Calculated properties

r2SCAN+rVV10 with HSE06 band edges gives TaN (100) [Fm3̄m] deposited on AlGaN₂ (010) [Pmc2₁] [wurtzite (10-10)] (remark: this method failed a lab check: a barrier's change between two metals on one substrate) an n-type SBH of 1.79 eV and a p-type SBH of 2.60 eV.